Computed values

Task: estimate the r²SCAN ΔSCF result for oxygen-site nitrogen adjacent to hafnium-site strontium in monoclinic HfO₂ (No. 14) (charge +3, on the O site with 3 Hf at 2.04 to 2.14 Å, atom: Sr with 8 O at 2.18 to 3.05 Å and 1 N at 2.71 Å, part of the defect) (remark: such values missed their lab check, which had only other elements).
Answer: core-level Sr 3d binding-energy shift (relative to Sr on Hf's site at charge -2) 3.15 eV, initial-state part of the Sr 3d shift (relative to Sr on Hf's site at charge -2) 3.16 eV and final-state (screening) part of the Sr 3d shift (relative to Sr on Hf's site at charge -2) -0.01 eV